Calculated properties

With r2SCAN ΔSCF on r2SCAN+rVV10 geometries, we obtain for an S atom (in C2H5S; bonded to C, and to C of the surface) of reacted EtSH (split into C2H5S (on C) and H (on C)) on bare diamond(100), with symmetric dimers (2×1) (coverage 0.99 per nm²) (remark: not checked against measurements; other products may be lower) a S 2p3/2 XPS chemical shift with respect to gaseous ethanethiol (S bonded to H and C) of -1.07 eV, an initial-state part of the S 2p3/2 shift (relative to S bonded to H and C in gaseous EtSH) of 1.09 eV and a final-state (screening) part of the S 2p3/2 shift (relative to S bonded to H and C in gaseous EtSH) of -2.16 eV.